At the rev-vdW-DF2 level, Ni(CH3CH(CH3)NC(CH3)NC(CH3)CH3) adsorbed on Al-terminated NiAl(100) shows a shortest bond from adsorbate Ni to surface Al of 2.34 Å, a shortest bond from adsorbate Ni to surface Ni of 2.65 Å, a shortest bond from adsorbate C to surface Al of 2.08 Å, a shortest bond from adsorbate N to surface Al of 1.95 Å, a longest C-C bond length within the adsorbate of 1.54 Å and a longest C-N bond length within the adsorbate of 1.50 Å.